Calculated properties

- Sc₄Ir₂Ga in R3̄m, 193Ir Mössbauer spectrum: r²SCAN isomer shift against Ir metal (Ir) 2.30 mm/s
- Nb₄Ir₅Sb₅ in I4̄: r²SCAN gap slope with pressure 1.0 meV/GPa, theoretical gap slope with log volume -0.17 eV, theoretical least direct gap slope with log volume -0.08 eV, hydrostatic bulk modulus 167 GPa
- SrPtAl₃ in I4mm: r²SCAN bulk modulus 81 GPa
- KBa₃NbO₆ in R3̄c: r²SCAN electron effective mass 1.50 electron masses
- Ba₂Au₃AlGe₄ in P4̄m2: r²SCAN colour CIELAB (L*) 76, colour CIELAB (a*) -1, colour CIELAB (b*) 0.00, colour CIELAB (C*) 1
- SrPtIn4 in Cmcm: r²SCAN field gradient Vzz (Sr) 4.71 ×10²¹ V/m², field gradient's asymmetry (Sr) 0.02, quadrupole coupling size (Sr) 34.7 MHz, highest NQR line (Sr) 5.79 MHz
- MgInGaS₄ in I4̄: r²SCAN formation energy -1.04 eV per atom
- Sc₅Ge₄ in C2/m: r²SCAN volume 19.7 Å³ per atom
- CaNi₂Al₃ in Cmcm: r²SCAN interband ε2 (3 eV) 14, interband ε2 (5 eV) 6.9
- Ca₂VPt₄Ge₃ in P4̄m2: r²SCAN quadrupole coupling size (V) 1.98 MHz, highest NQR line (V) 0.383 MHz
- CaCu₅ in P6/mmm: r²SCAN field gradient Vzz (Ca) 2.64 ×10²¹ V/m², field gradient's asymmetry (Ca) 0.00, quadrupole coupling size (Ca) 2.60 MHz, highest NQR line (Ca) 0.557 MHz
- Na₄CrV₃O₈ in C2/m: r2SCAN+U nearest neighbours (V–O) 2.01 Å, nearest neighbours (Cr–O) 2.02 Å, nearest neighbours (Na–O) 2.33 Å